r2SCAN+rVV10 run on monoclinic KAgZrSe3 (space group P21/m) finished: formation energy = -1.26 eV per atom
r2SCAN meta-GGA run on orthorhombic YbReO3 (space group Pnma) finished: formation energy = -2.31 eV per atom
r2SCAN+rVV10 run on monoclinic Na2UHf2Se6 (space group C2/m) finished: formation energy = -1.51 eV per atom
r2SCAN+rVV10 run on Rb2KSbS4 (space group I-42m) finished: formation energy = -1.07 eV per atom
r2SCAN meta-GGA run on hexagonal neptunium trifluoride (space group P63/mmc) finished: formation energy = -4.15 eV per atom
r2SCAN meta-GGA run on rhombohedral SrY3Al8 (space group R3m) finished: formation energy = -0.48 eV per atom
r2SCAN+rVV10 run on rhombohedral NbHTeS (space group R3m) finished: formation energy = -0.77 eV per atom
r2SCAN meta-GGA run on tetragonal Nb3CrRu2 (space group P4/mmm) finished: formation energy = -0.18 eV per atom
r2SCAN+rVV10 run on RbBaPSe4 (space group P21/m) finished: formation energy = -1.23 eV per atom
r2SCAN meta-GGA run on BaHgPdF6 (space group C2) finished: formation energy = -2.39 eV per atom
r2SCAN meta-GGA run on tetragonal Sc3MnRu2 (space group P4/mmm) finished: formation energy = -0.47 eV per atom
r2SCAN meta-GGA run on tetragonal Pd15AgSn4 (space group P4/mmm) finished: formation energy = -0.40 eV per atom